Compound, Space group, Case, Method, Remark, Result
CaPdBi, -, "slab cut parallel to the (100) plane, thickness: approx. 11 Å, indexing: ordered cell", DFT-LDA, -, "near-Fermi-level density of states (DOS, window half-width ≈ 0.2 eV) 0.479 states/eV per atom"
AuIn₂Sn₂Sb, #166, "(112̄0) face, t_film = 10.7 Å", TM, -, E_vac − EF 4.15 eV
SiC, #160, "2D sheet, 2-layer-thick film", rVV10, -, average nearest-neighbour interatomic distance 1.790 angstrom; thickness between the outermost atoms 3.579 angstrom; average interlayer distance d 3.572 angstrom
HfTaSi, -, "(100) film, about 11 Å thick (on the ordered crystal's own axes), with Nb for the outermost Ta", HSE06 hybrid DFT, -, computed bandgap 0.00 eV
Mn₃AuN, #221, "Bᵢ⁰ defect, cell size N_atoms = 35", r2SCAN+rVV10, not the ground state, "near-Fermi-level density of states (DOS, window half-width ≈ 0.4 eV) 0.280 states/eV per atom; degree of spin polarisation around EF -24.91 %; M_tot per cell 74.71 Bohr magnetons; largest on-site spin moment 3.491 Bohr magnetons"
RuIr₂Co, #119, "v_{Ir}⁰ defect (site 1 of 2), cell size N_atoms = 32", BLYP, -, "near-Fermi-level density of states (DOS, window half-width ≈ 0.4 eV) 1.375 states/eV per atom; M_tot per cell 0.004 Bohr magnetons; largest on-site spin moment 0.007 Bohr magnetons"
Pd12In3Sn, P4/mmm, "neutral Pd vacancy (site 5 of 5), 32-atom cell, from the pure elements", r2SCAN+SOC, doubtful: it includes the strain energy of another functional's geometry, formation energy 1.06 eV
Mg2IrAl3, R-3m, "neutral H interstitial, 24-atom cell, from the pure elements", r2SCAN+SOC, doubtful: it includes the strain energy of another functional's geometry, formation energy 0.45 eV
Na₂LiScCl₆, #146, "v_{Sc}⁰ defect, cell size N_atoms = 40", HSE06 hybrid DFT, -, computed largest spacing between adjacent energy levels near the Fermi level 2.681 eV; computed occupied-unoccupied gap 2.425 eV; M_tot per cell 3 Bohr magnetons; largest on-site spin moment 0.492 Bohr magnetons
In₆NSbP₂As₂, #8, -, PET-MAD-S 1.6 (machine-learned potential), -, GH 26.78 GPa; Hill-averaged Young's modulus 70.14 GPa; frequency of the highest optical mode at Γ in the computed cell 469.7 1/cm; mixing enthalpy with respect to Cm In₆NP₃As₂ and Cm In₆NSb₃As₂ 17.38 meV/atom; Hill-averaged Poisson ratio 0.310; empirically estimated Vickers hardness 4.043 GPa
LiZrRhPb, #216, "(1 1 0) face, t_film = 9.2 Å", rMS-RPBEl, doubtful: it includes the strain energy of another functional's geometry, surface formation energy 1.44 J/m^2
Rh₂Ni₃, #166, -, LDA (VWN), -, "near-Fermi-level density of states (DOS, window half-width ≈ 0.2 eV) 1.803 states/eV per atom; degree of spin polarisation around EF -27.95 %; largest on-site spin moment 0.717 Bohr magnetons"